Calculated properties

Crystal & Space group & Case & Functional & Remark & Result \\
\hline
gaseous Rh(Me-amd) & - & name: (N,N'-dimethylacetamidinato)rhodium & B2GP-PLYP-D3(BJ)//ωB97X-D3(BJ) & not checked against measurements; a ground state's spin is unsure; spin-contaminated & vertical ionization energy 6.49 eV; adiabatic ionization energy 6.23 eV; adiabatic electron affinity 0.37 eV \\
the gas-phase reaction Zr(N(CH3)2)4 + Si(NH2)4 → Zr(NHSi(NH2)3)(N(CH3)2)3 + HN(CH3)2 & - & second reactant: a molecular model of an amino group; surface modeled: silicon nitride & PBE0-D3(BJ)//ωB97X-D3(BJ) & not checked against measurements; the new group bends back onto the metal, which a surface may not allow & reaction enthalpy at 298 K -39.2 kJ/mol \\
InGaZnO4 (amorphous, quench rate = 3 K/ps) & - & O atom (bonded to 1 In and 3 Zn; 3.41 Å from the defect) at interstitial H (charge -1; as H on metal; nearest metals Zn at 1.6 Å, Zn at 1.7 Å, Ga at 2.7 Å, In at 2.9 Å and In at 3.3 Å) & r2SCAN meta-GGA & such values missed their lab check; a learned potential made the glass; usually not the lowest form at this charge & quadrupole coupling C_Q of ¹⁷O -3.21 MHz; field-gradient asymmetry η 0.50 \\
gaseous Ru(CO)4(NH3) & - & name: amminetetracarbonylruthenium & ωB97X-D3(BJ) & - & Hirshfeld charge on the Ru atom 0.16 e; least positive Hirshfeld charge on one carbonyl ligand -0.12 e; most positive Hirshfeld charge on one carbonyl ligand -0.05 e; Hirshfeld charge on the ammine ligand 0.26 e \\
amorphous Al2O3 film surface with an areal OH density of 7.2/nm² & - & reaction Mo(MeCp)(CO)2(NO) → Mo(MeCp)(CO)(NO)* + CO (Mo(MeCp)(CO)2(NO) = dicarbonyl(methylcyclopentadienyl)(nitrosyl)molybdenum) at a full inhibitor layer of acetic acid (bound by AcOH + OH* → C2H3O2* + H2O; 5.4 per nm²), less one molecule per cell,, 1.11 nm² cell & r²SCAN+rVV10 & one patch of a glass that a learned potential made; the reference layer relaxed to a lower form; the slab has a lower form & Bader charge of the reacting O atom at the transition state -1.68 e; Bader charge of the reacting Mo atom at the transition state 1.58 e; Bader charge of the reacting C atom at the transition state 1.01 e \\
one Xe atom on free-standing pristine hexagonal bilayer SiO2 & - & - & RPBE-D3(0) on r²SCAN+rVV10 geometries & r2SCAN+rVV10 missed its lab check on the few such cases measured & adsorption energy (in its physisorption well, negative if bound) -0.163 eV; energy relative to the free gas (in its well within the opening) 1.25 eV \\
50% Zr-substituted monoclinic HfO2, P21/c, with dopant layers occupying successive neighbouring cation planes perpendicular to c of the polar phase & - & stress-free, Hf16Zr16O64 cell & r²SCAN+rVV10 & not checked against measurements & mean optical permittivity 4.74 \\
amorphous HfO2 on amorphous In3GaZn2O8 & - & O atom (bonded to 3 Hf at 2.12 to 2.34 Å; 3.5 Å from the defect's centre; 2.1 Å into the amorphous HfO2 from the interface) at an O vacancy (charge +2; 4.4 Å into the amorphous HfO2 from the interface) in a stack & HSE06 hybrid DFT & one small model of the interface; includes a wider rearrangement of the stack; atoms move off their sites; the defect has rebonded away from its first site & intrinsic-atomic-orbital (IAO) charge of O (ground state) -0.82 e \\
W(110) + 1.2 F/nm² (adsorbed on the bare surface) & - & removal of one surface atom as W(g), 0.85 nm² cell & r²SCAN+rVV10 & not checked against measurements; an upper bound & removal energy (at the easiest site found, with any ligands taken from the surface) 9.71 eV \\
the gas-phase dissociative ionization e⁻ + Co(CO)2(NO)(CNMe) → Co(CO)2(CNMe) + NO⁺ + 2 e⁻ & - & CNMe: methyl isocyanide & ωB97M-V//ωB97X-D3(BJ) & not checked against measurements; spin-contaminated & thermochemical threshold energy at 0 K 10.99 eV \\
gas-phase reaction Al(CH3)3 + SiH3OH → Al(OSiH3)(CH3)2 + CH4 & - & second reactant: a molecular model of a lone silanol, in its smallest model; surface modeled: silica & r²SCAN-D4//ωB97X-D3(BJ) & not checked against measurements & activation enthalpy at 298 K (from separated reactants, singlet path) -41.5 kJ/mol \\
perovskite SrTiO3 with 4 Ca for Sr in 8 formula units & - & one quasi-random cell, (001) film at +2% biaxial strain, space group Pm, pseudocubic axes a ≤ b, single domain at 0 K and fixed strain & DFT (PBEsol) & the same calculation in r2SCAN+rVV10 missed its lab check; the perovskite cell's tilts and polarity may come from its cation order; for one orientation of the dopants; the cell is polar, so this may be a frozen ferroelectric's response; omits the quantum motion that keeps real SrTiO3 non-polar & permittivity between fields of ±1 MV/cm (normal to the film) 64.1; polarization induced by 1 MV/cm (normal to the film) 5.58 μC/cm²; energy density stored at 1 MV/cm (normal to the film) 2.79 J/cm³ \\
cubic nickel disilicide & Fm-3m, cubic & silicon self-interstitial, in an open site, not as a dumbbell, lowest such form found & r2SCAN meta-GGA & - & relaxation volume (96-site supercell) 18.5 Å³; Bader charge of the interstitial Si atom 0.25 e \\
the gas-phase dissociative ionization e⁻ + n-Si4H10 → SiH3SiH2SiH2SiH2 + H⁺ + 2 e⁻ & - & parent molecule: tetrasilane & B2GP-PLYP-D3(BJ)//ωB97X-D3(BJ) & not checked against measurements & thermochemical threshold energy at 0 K 17.24 eV \\
wurtzite-phase AlN(0001) layer between two aluminum (110) contacts held at the same potential & - & 8 cation planes thick, fcc Al strained to fit the film, abrupt single-domain model, planes counted from the interface that the polarization points away from & r²SCAN+rVV10 & not checked against measurements & out-of-plane polar cation-anion offset in cation plane 7 0.59 Å; out-of-plane polar cation-anion offset in cation plane 8 0.62 Å \\
tetragonal barium metatitanate & P4mm, tetragonal & (100) cleavage, tetragonal perovskite structure, cut between atomic planes 1.99 Å apart, with Ti and O outermost on one side and Ba and O on the other & r2SCAN meta-GGA & not checked against measurements; in r2SCAN the structure is unstable, or nearly so, even before it's strained; may depend on the slab's thickness & relaxed work of separation (both faces together, in the 1×1 cell) 2.24 J/m²; rigid work of separation (both faces together, unrelaxed) 2.55 J/m²; rigid work of separation per broken bond 0.65 eV \\